Calculated properties

According to HSE03, the (110) surface of ZrNb2Mo in P4/mmm (film thickness 9.1 Å) has a work function of 4.29 eV.
At the HSE06 level, the (100) surface of NiSeO3 in Pnma (5.8 Å film) (remark: not the ground state) shows an electron affinity of 4.23 eV.
At the r2SCAN+rVV10 level, the (11-20) surface of CaNiO3 in R-3c (film thickness 10.6 Å) (remark: doubtful: the gap is so narrow that the bands may be crossed or inverted) shows a theoretical smallest direct gap of 0.080 eV.
At the vdW-DF2 level, Re substituting for Sn in 2H-tin disulfide in P-3m1 (site fraction 1/9) (remark: doubtful: it relaxed to a cell whose proportions differ from the given one's by over 8%) shows a net spin moment of the cell of 0.289 μB and a largest spin moment on one atom of 0.133 μB.
At the r2SCAN level, In substituting for Bi (9-fold site) in Ba10Bi4O3 in I4/mmm (1 in 8) shows a density of states within about 0.4 eV of the Fermi level of 0.387 states/eV per atom.
At the PBEsol level, the (010) surface of Rb3LuF6 in C2/m (film thickness 6.6 Å) shows an electron affinity of 1.40 eV.
According to SCAN+rVV10, NaTl2MnCl6 in I4/m has a largest spin moment on one atom of 3.765 μB.
At the HSE06 level, Hf4Ti2Si3Ge in Amm2 shows a volume of 17.3 Å³/atom.
According to PBEsol, Pd6HfGe4 in P-6m2 has a density of states within about 0.4 eV of the Fermi level of 0.364 states/eV per atom.
At the HSE06 level, the (11-20) surface of Rb5AgAs2 in R-3m (film thickness 8.9 Å) shows a mean distance to the nearest neighbour of 3.108 Å, a distance between the film's outermost nuclei of 6.885 Å and a shortest distance between two atoms of 2.526 Å.
According to PBEsol+DMFT, a free-standing 2D crystal of V2CS2 in P-3m1 (1 monolayer) has a theoretical band gap of 0.00 eV.
At the r2SCAN level, TiMnFeCo in F-43m (remark: doubtful) shows a net moment of 1.28 μB/atom.
At the r2SCAN level, the (110) surface of SrMg3La2 in P4/mmm (film thickness 8.4 Å) shows a mean distance to the nearest neighbour of 3.393 Å, a distance between the film's outermost nuclei of 6.141 Å and a shortest distance between two atoms of 3.304 Å.
According to PET-OMat-S (machine-learned potential), BaMnAlIn2 in P4/mmm has a shear modulus (Hill average) of 35.51 GPa, a Young's modulus (Hill average) of 85.56 GPa, a Poisson's ratio (Hill average) of 0.205, a longitudinal speed of sound in a polycrystal of 4.037 km/s, a transverse speed of sound in a polycrystal of 2.460 km/s and an elastic Debye temperature of 275.2 K.
According to r2SCAN0, a neutral native vanadium interstitial in NbVI6 in P-31m (supercell size: 24 atoms) has a net spin moment of the cell of 7 μB and a largest spin moment on one atom of 2.689 μB.
At the PBEsol level, In4Ga2B2As7N in Cm (middle pair) (remark: doubtful: the reference from which the result counts may be unsound) shows an interaction energy of the pair (negative for attraction) of -1.152 eV.
At the PBEsol level, the (010) surface of Co2Pt2NiAl in C2/m (film thickness 5.5 Å) shows a density of states within about 0.2 eV of the Fermi level of 1.159 states/eV per atom, a spin polarisation near the Fermi level of -60.96 % and a largest spin moment on one atom of 1.788 μB.
According to PBEsol+D3(BJ), a neutral Cs vacancy defect in CsKS in P4/nmm (supercell size: 24 atoms) (remark: doubtful: the moment doesn't fit the electron count, so bands are partly filled on this k-mesh) has a net spin moment of the cell of 0.877 μB and a largest spin moment on one atom of 0.072 μB.
At the r2SCAN level, ordered Zr0.5Ti0.5O2 in Pmn21 shows an energy of formation of -3.44 eV/atom. In the lab, ZrTiO4 (Pbcn) shows a formation enthalpy of -2024.1 kJ/mol, or -3.4964 eV/atom (298 K).
According to PBEsol+SOC, the (100) surface of BaMn2Ge2 in I4/mmm (film thickness 4.0 Å) has a theoretical band gap of 0.00 eV.
At the r2SCAN+rVV10 level, a free-standing 2D crystal of Pb3CdSSe3 in Imm2 (2-layer-thick film) shows a theoretical smallest direct gap of 1.321 eV.
At the r2SCAN+SOC level, Cs substituting for Ba in Ba2HfTaO6 in Fm-3m (site fraction 1/8) shows a density of states within about 0.4 eV of the Fermi level of 0.175 states/eV per atom.
According to WC, Se substituting for F in KBrF4 in I4/mcm (1 in 16) has a net spin moment of the cell of 1 μB and a largest spin moment on one atom of 0.730 μB.
According to HSE06, K2PuCl6 in C2/m has a largest spin moment on one atom of 4.248 μB.